First-principles data

oxygen vacancy in amorphous In–Ga–Zn–O (In:Ga:Zn = 3:1:1), mean over samples; HSE06 (relaxed in HSE06) + transition-state theory with r2SCAN prefactors (remark: a learned potential made the glass; not checked against measurements); log10 of the defect diffusion coefficient in cm²/s for charge state +2 at 100 °C: -19.5
interstitial H in amorphous In-W oxide (In:W = 5:1), 165-atom sample no. 1; HISS + transition-state theory with r2SCAN prefactors (remark: a learned potential made the glass; the activation energy is too high, to judge by measurements on In-Ga-Zn oxides); common logarithm of the defect's effective diffusion coefficient in cm² s⁻¹, 100 °C, E<sub>F</sub> = E<sub>C</sub>, trapping at charge -1 included: -20.1; common logarithm of the defect's effective diffusion coefficient in cm² s⁻¹, 200 °C, E<sub>F</sub> = E<sub>C</sub>, trapping at charge -1 included: -16.3; common logarithm of the defect's effective diffusion coefficient in cm² s⁻¹, 300 °C, E<sub>F</sub> = E<sub>C</sub>, trapping at charge -1 included: -13.8; common logarithm of the defect's effective diffusion coefficient in cm² s⁻¹, 400 °C, E<sub>F</sub> = E<sub>C</sub>, trapping at charge -1 included: -12.0